Simulation summary

1. elementary step RhO(acac)* → O* + Rh(acac)* over Rh(111), acac: acetylacetonate: optB88-vdW//rev-vdW-DF2 (remark: the same calculation in rev-vdW-DF2 missed its lab check) energy barrier for the surface reaction from the adsorbed initial state 0.52 eV
2. Gd/Ta co-doped tetragonal ZrO2 (P42/nmc) with 3.12% Gd and 3.12% Ta on the cation sites, σ = 0, single SQS configuration, Zr30GdTaO64: DFT (r2SCAN) (remark: the same calculation in r2SCAN+rVV10 missed its lab check) relative energy (polar Pca2_1 phase = 0) 26.7 meV per formula unit
3. Si(100)(2×1) with 0.5 ML OH and 0.5 ML H paired on each dimer, with OH confined to one side of the row, C atom (in a molecule with no bond to the surface; bonded to 3 H and Si; one of 3 alike) of intact adsorbed SiMe3(NMe2), surface concentration Γ = 0.85 nm⁻²: r2SCAN ΔSCF on r2SCAN+rVV10 geometries (remark: not checked against measurements) binding-energy offset of the C 1s XPS peak from that of C bonded to 3 H and one Si in gas-phase N-(trimethylsilyl)dimethylamine -0.55 eV, ΔBE_initial(C 1s) vs. C bonded to 3 H and Si in SiMe3(NMe2)(g) 0.47 eV, ΔBE_FS(C 1s) (final-state term, vs C bonded to 3 H and Si in gas-phase Me3SiNMe2) -1.02 eV
4. one W atom on free-standing monolayer 1H-WS2 with a vacancy of one W and all its six S neighbours: r2SCAN+rVV10 (remark: not checked against measurements; the empty opening is metastable; assumes that the spin changes freely; leaving the opening costs more) ΔE‡ for passage through the sheet, relative to the landing site 0.43 eV